First-principles data

monoclinic Ba2Cu3AuP8 (C2, No. 5) by r²SCAN-L (remark: doubtful: it includes the strain energy of another functional's geometry) → energy of mixing ΔE_mix (reference states: BaAu2P4 and BaCu2P4, both in space group Fddd) 1.062 meV/atom
monoclinic Ba2CuAu3P8 (C2, No. 5) by PBEsol+U (remark: doubtful: it includes the strain energy of another functional's geometry) → energy of mixing ΔE_mix (reference states: BaAu2P4 and BaCu2P4, both in space group Fddd) 0.874 meV/atom